Simulation summary

V$_2$AuAl (space group I4/mmm) by r2SCAN meta-GGA => shortest Au–Al distance 2.64 Å, V–V nearest-neighbor distance 2.64 Å
Sr$_2$Cu$_3$Si$_2$ (space group C2/m) by r2SCAN meta-GGA => real relative permittivity (n² − k²) at 633 nm -1.6, ε″(633 nm) 14